## Ba2TbSbO6 (space group Fm-3m), In substituting for Tb, 1 in 4
PBEsol results
unit-cell edge length a: 8.390 Å
mean dopant-site bond length (CN = 6): 2.170 Å
volume change per atom: -1.277 %

## alpha-WO₃ (space group No. 129), Hf at the W position, with 25% hafnium
r2SCAN results
remark: doubtful
volume change per atom: 5.059 %

## Sr2PdAg, (110) film, about 13 Å thick, with Cu for the outermost Ag
PBEsol results
⟨d_NN⟩: 3.068 Å
vertical distance between the top and bottom atoms: 10.86 Å
separation between a replacement atom and the closest atom in the rest of the thin film: 2.986 Å

## cubic RbK₂P (rubidium potassium phosphide) (space group No. 225), (1 1 0) surface, 11.2 Å thin film
HISS results
remark: doubtful: it includes the strain energy of another functional's geometry
surface energy: 0.28 J m-2